AlP:Si (F-43m, [Si] = 1.5×10²¹ cm⁻³, 6.25% of the Al sublattice), periodic dopants in the neutral charge state, lattice vectors of the r2SCAN-relaxed undoped host, spin-orbit effects omitted
functional: LAK on r2SCAN geometries
remark: not checked against measurements
Fermi level position above the CBM (pristine host, same electron density, compensating jellium): 0.479 eV

GaAlAs2 (P-4m2) with Si on 12.5% of the Al sites (1.4×10²¹ cm⁻³), ordered alloy, periodic array of neutral dopants, at the undoped r2SCAN lattice, no spin-orbit coupling
functional: LAK on r2SCAN geometries
remark: not checked against measurements; the sampled k-points may miss some valleys
Fermi level position above the CBM (pristine host, same electron density, compensating jellium): 0.496 eV

c-ZnS:I (F-43m) with I_S on 6.25% of S sites, 1.6×10²¹ cm⁻³, periodic dopants in the neutral charge state, lattice vectors of the r2SCAN-relaxed undoped host, spin-orbit effects omitted
functional: TASK on r2SCAN geometries
remark: not checked against measurements; the sampled k-points may miss some valleys
Fermi level position above the CBM (pristine host, same electron density, compensating jellium): 0.990 eV

heavily doped ZnTe (F-43m) with 1.56% substitution of Te by Br ([Br] = 2.8×10²⁰ cm⁻³), neutral dopants in a periodic supercell, lattice constants fixed at the undoped r2SCAN+rVV10 values, without SOC
functional: TASK on r2SCAN geometries
remark: not checked against measurements; the sampled k-points may miss some valleys
Fermi level position above the CBM (pristine host, same electron density, compensating jellium): 0.389 eV

Zr-doped MgZnO$_{2}$ (Pmc2₁), 6.25% Zr_Mg, 1.3×10²¹ cm⁻³, ordered alloy phase, periodic dopants in the neutral charge state, undoped r2SCAN lattice vectors, spin-orbit effects omitted
functional: r2SCAN
remark: not checked against measurements
Fermi level position above the CBM (pristine host, same electron density, compensating jellium): 1.576 eV

selenium-doped GaAlAs$_{2}$ (P-4m2) with [Se_As] = 1.4×10²¹ cm⁻³ (6.25% of that sublattice), ordered alloy phase, periodic dopants in the neutral charge state, undoped r2SCAN lattice vectors, spin-orbit effects omitted
functional: LAK on r2SCAN geometries
remark: not checked against measurements
rigid-band E$_{F}$ − E$_{CBM}$ of the pure host at equal electron concentration: 0.498 eV
rigid-band density of states at the Fermi level of the undoped host at the same electron concentration: 7.5e+21 per eV per cm³

As-doped ZnO (P63mc, 2.78% of Zn sites substituted, 1.2×10²¹ cm⁻³), dopants neutral and periodically arranged, cell fixed at undoped r2SCAN, Wyckoff site symmetry m, no SOC
functional: r2SCAN
remark: not checked against measurements; another form is close in energy, and other methods may prefer it
rigid-band E$_{F}$ − E$_{CBM}$ of the pure host at equal electron concentration: 1.216 eV
rigid-band density of states at the Fermi level of the undoped host at the same electron concentration: 2e+21 per eV per cm³

heavily doped AlAs (F-43m) with 1.56% substitution of As by S ([S] = 3.4×10²⁰ cm⁻³), periodic dopants in the neutral charge state, lattice vectors of the r2SCAN-relaxed undoped host, spin-orbit effects omitted
functional: LAK on r2SCAN geometries
remark: not checked against measurements
Fermi level position above the CBM (pristine host, same electron density, compensating jellium): 0.198 eV

c-BN:Ge (F-43m) with Ge_B on 6.25% of B sites, 5.3×10²¹ cm⁻³, periodic dopants in the neutral charge state, lattice vectors of the r2SCAN-relaxed undoped host, spin-orbit effects omitted
functional: r2SCAN
remark: not checked against measurements
rigid-band E$_{F}$ − E$_{CBM}$ of the pure host at equal electron concentration: 1.126 eV
rigid-band density of states at the Fermi level of the undoped host at the same electron concentration: 8e+21 per eV per cm³

Mo-doped In$_{2}$O$_{3}$ (Ia-3, 9.5×10²⁰ cm⁻³, 3.12% of In sites substituted), r2SCAN cell dimensions of the dopant-free crystal, periodic neutral dopants on 6-coordinate sites with O ligands, local point group -3, spin-orbit effects excluded
functional: LAK on r2SCAN geometries
remark: not checked against measurements; another form is close in energy, and other methods may prefer it; dopant states pin the Fermi level, so the carrier count is an estimate
Fermi energy measured from the bottom of the conduction band: 0.362 eV

Zn2SnO4 (P4122) with In on 3.12% of the Zn sites (7.7×10²⁰ cm⁻³), periodic array of neutral dopants, site beside 6 O, at the undoped r2SCAN lattice, site symmetry 2, no spin-orbit coupling
functional: LAK on r2SCAN geometries
remark: not checked against measurements; another form is close in energy, and other methods may prefer it
rigid-band E$_{F}$ − E$_{CBM}$ of the pure host at equal electron concentration: 0.945 eV
rigid-band density of states at the Fermi level of the undoped host at the same electron concentration: 1.5e+21 per eV per cm³

2H-WSe2 (P63/mmc) with Cl on 2.08% of the Se sites (6.7×10²⁰ cm⁻³), bulk layered crystal, periodic array of neutral dopants, at the undoped r2SCAN+rVV10 lattice, no spin-orbit coupling
functional: LAK on r2SCAN+rVV10 geometries
remark: not checked against measurements
rigid-band E$_{F}$ − E$_{CBM}$ of the pure host at equal electron concentration: 0.160 eV
rigid-band density of states at the Fermi level of the undoped host at the same electron concentration: 6.8e+21 per eV per cm³

heavily doped InSb (F-43m) with 3.12% substitution of Sb by Se ([Se] = 4.5×10²⁰ cm⁻³), neutral dopants in a periodic supercell, lattice constants fixed at the undoped r2SCAN+rVV10 values, without SOC
functional: r2SCAN
remark: not checked against measurements; the Fermi level is uncertain; the doped cell's gap is inverted; the sampled k-points may miss some valleys
Fermi energy measured from the bottom of the conduction band: 1.032 eV

hexagonal wurtzite-phase CdSe, space group P6₃mc (No. 186), with Br on 6.25% of the Se sites (1.1×10^21 cm^-3), neutral dopants in a periodic supercell, lattice constants fixed at the undoped r2SCAN+rVV10 values, without SOC
functional: TASK on r2SCAN geometries
remark: not checked against measurements
rigid-band E$_{F}$ − E$_{CBM}$ of the pure host at equal electron concentration: 1.351 eV
rigid-band density of states at the Fermi level of the undoped host at the same electron concentration: 2.2e+21 per eV per cm³

InGaZnO4 (R3m) with Sb on 11.1% of the Zn sites (1.4×10²¹ cm⁻³), crystal with Ga and Zn in separate layers, periodic array of neutral dopants, at the undoped r2SCAN lattice, site symmetry m, no spin-orbit coupling
functional: LAK on r2SCAN geometries
remark: not checked against measurements; another form is close in energy, and other methods may prefer it
Fermi energy measured from the bottom of the conduction band: 0.849 eV

V-doped ZnO (P63mc, 6.25% of Zn sites substituted, 2.6×10²¹ cm⁻³), periodic dopants in the neutral charge state, lattice vectors of the r2SCAN-relaxed undoped host, spin-orbit effects omitted
functional: HSE06 on r2SCAN geometries
remark: not checked against measurements; the Fermi level is uncertain
Fermi energy measured from the bottom of the conduction band: 1.740 eV

rhombohedral InGaZnO$_{4}$ (R3m) with As substituting for 11.1% of the Zn (1.4×10²¹ dopants per cm³), structure with Ga and Zn occupying different layers, periodically repeated neutral dopant, undoped r2SCAN lattice parameters, site symmetry 1, scalar-relativistic
functional: TASK on r2SCAN geometries
remark: not checked against measurements; another form is close in energy, and other methods may prefer it
rigid-band E$_{F}$ − E$_{CBM}$ of the pure host at equal electron concentration: 1.249 eV
rigid-band density of states at the Fermi level of the undoped host at the same electron concentration: 2.1e+21 per eV per cm³

heavily phosphorus-doped SnO$_{2}$ (P42/mnm) with 2.08% tin-site substitution (5.7×10²⁰ cm⁻³), periodic dopants in the neutral charge state, lattice vectors of the r2SCAN-relaxed undoped host, spin-orbit effects omitted
functional: TASK on r2SCAN geometries
remark: not checked against measurements
Fermi level position above the CBM (pristine host, same electron density, compensating jellium): 0.829 eV

diamond (space group Fd-3m) doped with 1.56 at.% substitutional antimony on carbon sites (2.8×10²¹ atoms/cm³), periodic dopants in the neutral charge state, lattice vectors of the r2SCAN-relaxed undoped host, spin-orbit effects omitted
functional: r2SCAN
remark: not checked against measurements
Fermi level position above the CBM (pristine host, same electron density, compensating jellium): 0.421 eV

P-doped In$_{2}$O$_{3}$ (Ia-3, 9.5×10²⁰ cm⁻³, 3.12% of In sites substituted), r2SCAN cell dimensions of the dopant-free crystal, periodic neutral dopants on 6-coordinate sites with O ligands, local point group 2, spin-orbit effects excluded
functional: TASK on r2SCAN geometries
remark: not checked against measurements
Fermi level position above the CBM (pristine host, same electron density, compensating jellium): 1.612 eV

hexagonal InN (P63mc) in which Te substitutes for 1.39% of the N (dopant concentration 4.5×10²⁰ cm⁻³), periodic dopants in the neutral charge state, lattice vectors of the r2SCAN-relaxed undoped host, spin-orbit effects omitted
functional: LAK on r2SCAN geometries
remark: not checked against measurements
rigid-band E$_{F}$ − E$_{CBM}$ of the pure host at equal electron concentration: 1.178 eV
rigid-band density of states at the Fermi level of the undoped host at the same electron concentration: 1e+21 per eV per cm³